Calculations on the Cu_Ru defect in Ru (space group P6_3/mmc) with PBEsol + defect scattering theory yield a direction-averaged residual resistivity per atomic percent in the dilute limit of 5.00 μΩ cm per at.%. Calculations on anatase TiO2 co-doped with 1 Sc and 1 V on Ti sites per 8 formula units (lowest-energy config. found, stress = 0, SG P-42m, ideal anatase axes, a ≤ b, single domain, const. strain, T = 0 K) with PBEsol (remark: the same calculation in r2SCAN+rVV10 missed its lab check) yield a large-signal ε_r (E ∥ b, ±1 MV/cm) of 61.2, a b-axis polarisation at 1 MV/cm relative to zero field of 5.33 μC/cm2 and a charged energy density for a b-axis field of 1 MV/cm of 2.64 J/cm³.